{"formula": "super-Cmcm InSb", "xc": "r2SCAN+rVV10", "density [g/cm³]": 7.03, "experimental value": "InSb (F-43m): density 5.8 g/cm³"}
{"formula": "Bi3SnTi12", "sg": "Pmmm, no. 47", "xc": "r2SCAN", "density [g/cm³]": 7.36}
{"formula": "Ca2FeSbO6", "sg": "I4/m", "xc": "r2SCAN+U", "density [g/cm³]": 5.00}
{"formula": "AuYSe2", "sg": "P-421m, no. 113", "xc": "r2SCAN", "density [g/cm³]": 7.64}